Simulation summary

compound	space group	case	functional	remark	result
zinc oxide	-	Nb incorporated on the Zn sublattice, direction-averaged, q = +3, n_def = 1e20 cm⁻³, carrier-phonon scattering not included	HSE06 (partly with r2SCAN force constants) + T-matrix and Boltzmann transport	the same calculation in r2SCAN missed its lab check on dopants that give free carriers; the defect's scattering is probably a little low; the change in the bonds probably reaches beyond the atoms calculated	lattice thermal conductivity at 200 K 39.4 W/(m K); lattice thermal conductivity at 400 K 21.4 W/(m K); lattice thermal conductivity at 600 K 14.8 W/(m K)
β-ZrF4(100)	-	ligand transfer F* + Sn(acac)2 → acac* + SnF(acac), which hands acac to a top Zr atom (originally bonded to 6 F), 1.54 nm² cell	rev-vdW-DF2//r2SCAN+rVV10	not checked against measurements	adsorption energy before reaction (negative if bound) -1.49 eV; reaction energy (from the separated reactants to the separated products) -1.04 eV; reaction energy (from the separated reactants to the adsorbed products, before desorption) -2.40 eV; desorption energy of the gaseous product 1.36 eV; reaction energy (from the separated reactants to the separated products, in the surface's lowest form found) -1.13 eV
silicon	-	complex formed by a substitutional Au atom and a H interstitial, charge +1, spin 1/2, about C1 symmetry, nucleus: Si with 4 Si at 2.35 to 2.36 Å, 3.8 Å from the atom with the most spin	PBEsol on HSE06 geometries	the isotropic part lacks core polarization	isotropic ²⁹Si hyperfine coupling a -15.7 MHz; axial ²⁹Si hyperfine coupling b (A∥ = a + 2b) -4.24 MHz
interfacial Nb in the Mo(110)/Ta-TaN(0001) coincidence interface (Ta-terminated TaN, WC structure type)	-	1.05 nm² of interface per solute atom, surface cell ratio 15:14, relative rotation 0.4°, residual TaN strain 1.4% / -0.7%	DFT (PBEsol)	the same calculation in r2SCAN missed its lab check; an idealized interface, with no sites tried inside the TaN	Rice-Wang change in the work of separation per solute atom (negative if embrittling) (solute on the Mo fracture surface) -0.24 eV
Rh on Ta's site in amorphous Ta36Si14N50	-	mean over sites	RPBE on r2SCAN geometries	not checked against measurements; a learned potential made the glass; only 1 site gave a value; sites were chosen for an easy hop of the host's atom	barrier to hop into a neighbouring Ta vacancy 1.52 eV
NH3-assisted hydrolysis of the Si–N bond in the silicon nitride cluster model Si(NH2)3-NH2 in aqueous solution	-	3 additional explicit H₂O, etchant at 1 mol L⁻¹, associative reaction path	ωB97M-V/SMD//B3LYP-D4	this method missed its lab check	electronic energy of the reactant complex relative to the separated reactants -43.3 kJ/mol; electronic energy of the first transition state relative to the separated reactants (Si-O forms and H transfer) -3.5 kJ/mol; electronic energy of the first intermediate relative to the separated reactants (adduct) -8.7 kJ/mol; electronic energy of the second transition state relative to the separated reactants (H transfer) 1.3 kJ/mol; electronic energy of the second intermediate relative to the separated reactants (adduct) -65.6 kJ/mol; electronic energy of the third intermediate relative to the separated reactants (adduct) -69.4 kJ/mol
bare TiN(100)	-	reaction Ru(PhEt)(Et-chd) → Ru(PhEt)* + Et-chd* (Ru(PhEt)(Et-chd) = (1-ethyl-1,4-cyclohexadiene)(ethylbenzene)ruthenium) at a full inhibitor layer of 3-hexyne (bound by hexyne → C6H9* + ½ H2; 2.8 per nm²), less one molecule per cell,, 1.78 nm² cell, gas at 10 Pa	transition-state theory on rev-vdW-DF2//r2SCAN+rVV10	not checked against measurements; a spectator ligand has slipped on or left its metal; from a constrained structure, not a true saddle; with estimated vibrations	Arrhenius activation energy of the reaction from the adsorbed state (250 °C) 2.31 eV; log10 of the rate constant of the reaction from the adsorbed state in s⁻¹ (250 °C) -8.3; log10 of the reverse rate constant in s⁻¹ (250 °C) -13.0; log10 of the reaction probability per collision (250 °C) -20.3
CH3C(C)CH2 adsorbed on Al-terminated Al3Ta(110)	-	-	rev-vdW-DF2	-	net Bader charge on the adsorbate -2.18 e; work function change on adsorption (one adsorbate per 1.4 nm²) -0.07 eV; highest harmonic wavenumber of the adsorbate 3013 cm-1
iridium	#225	isolated [110] wire in vacuum, 0.45 nm in diameter,, 3-atom repeat unit	PBEsol on rescaled r2SCAN geometries	the relaxation wasn't fully converged; functionals differ widely on its moments	largest atomic magnetic moment 0.11 μB; lowest atomic magnetic moment (negative if opposed to the largest) 0.10 μB; net sum of the atomic magnetic moments (per 3-atom cell) 0.32 μB
gaseous GaOF	-	name: fluorooxogallium	PBE0-D3(BJ)//ωB97X-D3(BJ)	not checked against measurements	vertical ionization energy 10.67 eV; adiabatic ionization energy 10.44 eV; vertical electron affinity 0.96 eV; adiabatic electron affinity 1.76 eV; anion vertical detachment energy 2.79 eV
amorphous Al2O3 with 7.2 OH per nm²	-	C atom (bonded to 2 C and N) of intact adsorbed aniline, coverage 0.90 per nm²	HSE06 ΔSCF on r2SCAN+rVV10 geometries	one small patch, and a learned potential made the glass; the surface is metastable, as it has a lower form	core-level C 1s binding energy (from the vacuum level of the adsorbate-free surface, calibrated to one measured line) 291.60 eV
gaseous ZrH(NHMe)3⁺	-	doublet, cation of: hydridotris(methylamido)zirconium	ωB97X-D3(BJ)	-	zero-point energy 4.532 eV
rutile TiO2 with 2 La for Ti and 1 O vacancy in 8 formula units	-	lowest arrangement found, stress-free, space group P1, the ideal rutile cell's axes a ≤ b	DFT (PBEsol)	the same calculation in r2SCAN+rVV10 missed its lab check; the rutile cell is probably only metastable; the rutile cell is partly reconstructed; undoped rutile TiO2 comes out much too soft	soft-mode frequency along a 180 cm-1; soft-mode frequency along b 226 cm-1; soft-mode frequency along c 119 cm-1; soft-mode share of the ionic permittivity along a 0.12; soft-mode share of the ionic permittivity along b 0.12; soft-mode share of the ionic permittivity along c 0.11
(100) surface of Si0.5Ge0.5 in the 2×1 reconstruction with one Cl at each end of every dimer	-	etch step (*Ge)SiCl3 → *GeCl + SiCl2(g) (SiCl2 leaving; once the site has reacted with 2 HCl), Si site with initial bond lengths Si–Cl 2.03, 2.03, 2.04 Å and Si–Ge 2.43 Å, 2.03 and 2.43 Å bonds cleaved, 1.22 nm² cell	r2SCAN+rVV10	this method missed its lab check on barriers; includes the strain of a crowded layer; may include the relief of strain in an etched pit; one random arrangement of the alloy	reverse barrier (from the adsorbed products) 0.47 eV
bare (111) face of copper	-	reaction C4H9S* + H2 → BuSH + H* at a full inhibitor layer of butanethiol (bound by BuSH → C4H9S* + ½ H2; 6.1 per nm²), lateral cell area: 1.48 nm²	r2SCAN+rVV10	-	Bader charge of the reacting S atom at the transition state -0.34 e
two-atom system of uncharged Co and Au in free space	-	lowest-energy electronic solution found, classical scattering integral over the repulsive part of the pair potential, energy as ECM	scalar-relativistic MP2	not checked against measurements; less sure, as one determinant describes the pair poorly	momentum-transfer cross section (at 100 eV) 4.39 Å²